Within DFT-PBEsol, P substituting for Se (site 1 of 2) in Zr6C2NSe3 in C2/m (1 in 9) is found to have a mean density of states in a window of roughly ±0.4 eV centred on E$_{F}$ of 0.377 states/eV per atom.
Gadolinium substituting for niobium (Gd$_{\mathrm{Nb}}$) in 2H-niobium disulfide (1 in 8) was studied in HSE06+D3(BJ), where its mean density of states in a window of roughly ±0.4 eV centred on E$_{F}$ equals 0.251 states/eV per atom, its spin polarization P close to the Fermi level equals 44.32 % and its maximum spin magnetic moment on a single atom equals 7.020 μ_B.
Selenium substituting for sulfur (Se$_{\mathrm{S}}$) (site 1 of 4) in ZrTaMo$_{2}$S$_{8}$ (zirconium tantalum molybdenum sulfide) in P-6m2 (1 in 32) was studied in vdW-DF-C09, where its mean density of states in a window of roughly ±0.4 eV centred on E$_{F}$ equals 0.278 states/eV per atom.
Within DFT-HSE06, Ta substituting for Nb in Sc3NbO in R-3m (1 in 7) is found to have a mean density of states in a window of roughly ±0.4 eV centred on E$_{F}$ of 0.825 states/eV per atom.
Within LAK, HfTi$_{4}$C$_{5}$ (hafnium titanium carbide) in I4/mmm is found to have a mean density of states in a window of roughly ±0.4 eV centred on E$_{F}$ of 0.129 states/eV per atom.
Gallium substituting for tungsten (Ga$_{\mathrm{W}}$) in HfWSi (hafnium tungsten silicide) in Pnma (1 in 8) was studied in DFT-HSE06, where its mean density of states in a window of roughly ±0.4 eV centred on E$_{F}$ equals 0.320 states/eV per atom.
A neutral N interstitial in Ca2PtNi3 in R-3m (24-atom cell) was studied in MS2, where its mean density of states in a window of roughly ±0.4 eV centred on E$_{F}$ equals 0.651 states/eV per atom.
Within SCAN+rVV10, Rh substituting for Ti in gamma-TiAl in P4/mmm (12.5% Rh) is found to have a mean density of states in a window of roughly ±0.4 eV centred on E$_{F}$ of 0.820 states/eV per atom.
Within revTPSS, Ba$_{2}$SnPbRh$_{2}$Ge$_{4}$ in Amm2 is found to have a mean density of states in a window of roughly ±0.4 eV centred on E$_{F}$ of 0.420 states/eV per atom.
Within DFT-r2SCAN, lanthanum substituting for barium (La$_{\mathrm{Ba}}$) (14-fold site) in Ba-Ga-Al compound Ba$_{3}$Ga$_{2}$Al$_{3}$ in P6$_{3}$/mmc (1 in 12) is found to have a mean density of states in a window of roughly ±0.4 eV centred on E$_{F}$ of 0.396 states/eV per atom.
Within DFT-r2SCAN, barium substituting for gadolinium (Ba$_{\mathrm{Gd}}$) in Pu2C3-type gadolinium sesquicarbide (6.25% Ba) is found to have a mean density of states in a window of roughly ±0.4 eV centred on E$_{F}$ of 0.363 states/eV per atom, a spin polarization P close to the Fermi level of -22.42 %, a total spin magnetic moment of the cell of 106.6 μ_B and a maximum spin magnetic moment on a single atom of 7.032 μ_B.
Within DFT-PBEsol, a neutral Pd vacancy in Ca2Pd6Sn in P-3 (27-atom cell) is found to have a mean density of states in a window of roughly ±0.4 eV centred on E$_{F}$ of 0.420 states/eV per atom.